DFT results

According to LDA, CaPS3 (space group R-3, No. 148) has a computed maximum gap around the Fermi energy of 2.555 eV and a computed highest occupied to lowest unoccupied eigenvalue gap of 2.555 eV.
According to HSE06, Br6CaCsSb(11-20) surface (space group P312, No. 149) (14.7 Å thick) has an avg. NN distance rNN of 2.859 Å, a film thickness t from the outermost nuclear positions of 14.42 Å and a min. internuclear distance of 2.491 Å.
At the HSE06 level, a slab model of the (010) surface of Pt2Ti (thickness ≈ 8 Å, Ag substituted for the outermost Pt) shows a DOS near EF (about ±0.2 eV) of 0.397 states/eV per atom, a spin polarization P close to the Fermi level of 12.70 % and a highest spin moment of any atom of 1.068 Bohr magnetons.
According to PBEsol, a (010) film of Pd6Cu5Ge (about 13 Å thick (on the ordered crystal's own axes), with Ni for the outermost Cu) has an avg. NN distance rNN of 2.522 Å, a distance between the outermost atomic planes of 10.53 Å and a dNN between a substituted site and the rest of the film of 2.526 Å.
According to SevenNet-0 (machine-learned potential), FeRhCoGa (space group F-43m) has a polycrystalline longitudinal sound velocity of 5.030 km/s, a transverse wave speed cT in a polycrystalline solid of 1.657 km/s and a ΘD (elastic) of 239.7 K.
At the LDA level, a neutral As antisite on the P site (site 2 of 3) in As4Ga6InP3 (space group R3m, No. 160) (relative to the pure elements, supercell of 42 atoms) (remark: doubtful: it includes the strain energy of another functional's geometry) shows a defect formation energy of 0.18 eV.
At the HISS level, Cu4LaSc(10-10) surface (space group P6/mmm, No. 191) (14.6 Å thick) shows a workfunction of 3.82 eV.
According to PET-OMat-S (machine-learned potential), PtAu (space group P4/nmm) has a formation energy from the elements of 0.01 eV atom⁻¹.
According to HSE06, O-site C (5-fold site) in orthorhombic AlO3Y (1 of 24 replaced) has a substitution energy E_sub of 9.36 eV.
According to r2SCAN, PdSe3SnTe (space group P21, No. 4) (remark: doubtful: it includes the strain energy of another functional's geometry) has a formation energy from the elements of -0.20 eV atom⁻¹.
At the HSE06 level, W substituting for Ti in Zr3Ti2Sb3 (space group P63/mcm) (1 in 8) shows a DOS near EF (about ±0.4 eV) of 0.660 states/eV per atom.
According to r²SCAN+rVV10, Co-site Mn in CoNi2Pd (space group P4/mmm, No. 123) (1 of 8 replaced) has a DOS near EF (about ±0.4 eV) of 0.965 states/eV per atom, a spin polarization P close to the Fermi level of -65.72 %, a net μ_spin per cell of 30.76 Bohr magnetons and a highest spin moment of any atom of 3.583 Bohr magnetons.
According to PBEsol, vanadium-site Cr in N4TiVZr2 (space group R3m, No. 160) (1 of 4 replaced) has a spin polarization P close to the Fermi level of 9.40 %, a net μ_spin per cell of 2.897 Bohr magnetons and a highest spin moment of any atom of 1.929 Bohr magnetons.
According to r2SCAN, hexagonal NTa2 (space group P-31m, No. 162) has a DOS near EF (about ±0.4 eV) of 0.345 states/eV per atom.
According to HSE06, In3Sc2Sr(101) surface (space group P4/mmm, No. 123) (13.8 Å thick) (remark: doubtful: it includes the strain energy of another functional's geometry) has a surface energy γ of 0.93 J/m2.
According to r2SCAN, a neutral Al antisite on the Ti site in Al3Ti (space group R-3m, No. 166) (36 atoms per supercell) has an average outward breathing displacement of the defect's nearest neighbours of 0.029 Å and a largest host-atom relaxation distance of 0.038 Å.
According to HSE06+D3(BJ), Ta2WS5Se (space group Cm) has a computed band gap of 0.00 eV.
At the PET-OMat-S (machine-learned potential) level, Co4CuPt5 (space group P4/mmm, No. 123) shows an atomic volume of 13.5 Å³ per atom.
At the optB86b-vdW level, a neutral In antisite on the Al site in ordered In0.75Al0.25As (space group P3m1, No. 156) (relative to the pure elements, supercell of 32 atoms) (remark: doubtful: it includes the strain energy of another functional's geometry) shows a defect formation energy of 0.52 eV.
According to PBEsol, WCoRh7 (space group Fmm2) has an atomic volume of 13.4 Å³ per atom.
According to r2SCAN, a neutral Zn antisite on the Ge site in GeMn6N2Zn (space group P4/mmm, No. 123) (40 atoms per supercell) has a DOS near EF (about ±0.4 eV) of 0.493 states/eV per atom, a spin polarization P close to the Fermi level of -52.53 %, a net μ_spin per cell of 82.22 Bohr magnetons and a highest spin moment of any atom of 3.285 Bohr magnetons.
At the HSE06 level, AgAl4Co2Ni(100) surface (space group Cmmm, No. 65) (12.1 Å thick) shows a computed band gap of 0.00 eV.
According to vdW-DF-cx, W substituting for Y (site 2 of 2) in cubic Y2O3 (space group Ia-3) (1 in 16) (remark: doubtful: differences from other cells or methods may come from unequal k-meshes, smearings or other settings) has a highest spin moment of any atom of 2.091 Bohr magnetons.
At the HSEsol level, a slab model of the (0001) surface of Co2Y3 (around 12 Å in thickness) shows a workfunction of 2.56 eV.